Na4MgF6 (R-3c); r²SCAN; mass density: 2.88 g/cm³; E_hull (compound itself excluded from the hull): 52 meV/atom; cohesive energy (E_coh): 4.18 eV atom⁻¹